1. (110)-oriented orthorhombic CFe2 surface in Pnnm, orthorhombic: r2SCAN+rVV10 E_vac − E_F 4.23 eV
2. (101)-oriented orthorhombic SbSc2Sn surface in Cmcm, orthorhombic: DFT-r2SCAN E_vac − E_F 4.16 eV
3. MnAu2 in I4/mmm, (103) surface: DFT-r2SCAN E_vac − E_F 4.61 eV
4. (11-2)-oriented monoclinic Nb5Ti surface in C2/m, monoclinic: DFT-r2SCAN E_vac − E_F 4.56 eV